{"formula": "FeNiB", "sg": "Amm2", "case": "+0.5% uniaxial strain along [001]", "xc": "PBE", "net magnetic moment μ [μB/atom]": 0.7}
{"formula": "CdCoO2", "sg": "Pmmm", "case": "4.5 GPa", "xc": "PBEsol", "net magnetic moment μ [μB/atom]": 0.0}
{"formula": "rock-salt TiN", "sg": "Fm-3m", "case": "+0.5% uniaxial strain along [110]", "xc": "r2SCAN", "mean density of states in a window of roughly ±0.2 eV centred on EF [states/eV per atom]": 0.415, "average vF [10⁵ m/s]": 7.169, "E_strain [meV/atom]": 0.302, "stress along the uniaxial loading direction (positive for tension) [GPa]": 2.303}
{"formula": "MnCoS", "sg": "F-43m", "case": "6 GPa", "xc": "PBEsol", "net magnetic moment μ [μB/atom]": 1.3}
{"formula": "Li5TaO5", "sg": "C2/m", "case": "ε = +1.6% along [100], all other strain components zero", "xc": "rSCAN", "theoretical lowest direct bandgap [eV]": 4.385}
{"formula": "Li2CdSiO4", "sg": "C2/m", "case": "+1.2% isotropic strain within the (001) plane", "xc": "PBEsol", "harmonic average of the effective mass of holes over crystal directions [m₀]": 1.299, "E_strain [meV/atom]": 1.621, "direction-averaged in-plane stress σip (positive for tension) [GPa]": 2.571}
{"formula": "Li2CuClBr2", "sg": "P3m1", "xc": "LDA", "remark": "doubtful: it includes the strain energy of another functional's geometry", "formation energy from the elements [eV per atom]": -1.3}
{"formula": "In3Al2BN6", "sg": "Cm", "xc": "revTPSS", "V/N [Å³ per atom]": 12}